Calculated properties

We ran r²SCAN on InIr4La (space group F-43m, #216) and found that its formation enthalpy is -0.4 eV per atom.
When rhombohedral LaOF (space group R-3m) is calculated with r²SCAN, the mh (∥ ab) is 1.5 m₀.
We ran r²SCAN on NaCl-type erbium monoarsenide and found that its Er 5d contribution to N(EF) in states per eV per Er atom is 0.085, its As 4s contribution to N(EF) in states per eV per As atom is 0.00 and its As 4p contribution to N(EF) in states per eV per As atom is 0.073.
When In4Ba5Te4Se7 (space group Imm2, #44) is calculated with r2SCAN+rVV10, the mean atomic volume is 34 Å³/atom.
When YSc2Zr (space group Amm2) is calculated with r²SCAN, the free-carrier plasma energy without interband screening is 2.95 eV, the unscreened plasma energy (minimum over polarisation directions) is 1.90 eV, the energy of the lowest plasmon mode is 13.33 eV, the plasmonic quality factor −ε1/ε2 at 633 nm is 0.03, the opaque-surface solar absorptance α_sol is 42 % and the visible light transmission (VLT) through a 10 nm film is 20 %.
When Y5CS4 (space group I4/mmm) is calculated with r²SCAN, the bulk elastic modulus is 98 GPa.
When V2PaTl3Se6 (space group C2/m, #12) is calculated with r2SCAN+rVV10, the electron m* at 8° relative to the c axis is 0.67 m₀, the electron mass in a direction 8° away from the perpendicular to the b–c plane is 0.98 m₀ and the effective mass of electrons along the crystallographic b axis is 1.3 m₀.
We ran r²SCAN on SnHf6Sb2 (space group P-62m, #189) and found that its interband part of Im ε(ω) at a photon energy of 0.5 eV is 43, its interband part of Im ε(ω) at a photon energy of 0.75 eV is 39, its interband part of Im ε(ω) at a photon energy of 1 eV is 32, its interband part of Im ε(ω) at a photon energy of 1.25 eV is 26, its interband part of Im ε(ω) at a photon energy of 1.5 eV is 39 and its interband part of Im ε(ω) at a photon energy of 2 eV is 26.
When AcHg2NaF8 (space group P2/m, #10) is calculated with r²SCAN, the hole mass along the b-axis is 8.1 m₀, the effective mass of holes at an angle of 6° to [101] is 13 m₀ and the hole effective mass at 27° from the a axis is 18 m₀.
When GaRh4Fe3 (space group P4/mmm, #123) is calculated with r²SCAN, the Fe 3d contribution to N(EF) in states per eV per Fe atom is 1.15, the Rh 4d contribution to N(EF) in states per eV per Rh atom is 0.30, the Ga 4s contribution to N(EF) in states per eV per Ga atom is 0.030 and the Ga 4p contribution to N(EF) in states per eV per Ga atom is 0.15.
We ran r2SCAN+rVV10 on In2As (space group P-3m1) and found that its free-carrier plasma energy without interband screening is 5.76 eV, its unscreened plasma energy (minimum over polarisation directions) is 4.95 eV, its energy of the lowest plasmon mode is 13.13 eV, its interband transition threshold is 0.45 eV, its plasmonic quality factor −ε1/ε2 at 633 nm is 0.08 and its opaque-surface solar absorptance α_sol is 36 %.
When the 99Ru Mössbauer parameters of Ru2FeTa (space group P4/mmm, #123) is calculated with r²SCAN, the isomer shift at Ru nuclei with respect to a metallic Ru absorber is -0.13 mm/s, the Ru quadrupole coupling constant is -0.23 mm/s, the main component Vzz of the EFG tensor at Ru is -3.01 ×10²¹ V/m² and the Ru quadrupolar asymmetry parameter ηQ is 0.00.